Computed values

| Formula | Symmetry | Method | Remark | Result |
|---|---|---|---|---|
| Zn2CdTe3 | Cmc2_1, No. 36 | Stillinger-Weber (force field) | - | minimum optical phonon frequency ω_min at the Γ point (imaginary modes negative) 56.87 cm^-1 |
| As2OS2 | P4/nmm | rVV10 | doubtful: the gap is so narrow that the bands may be inverted | electron effective mass 0.26 m_e |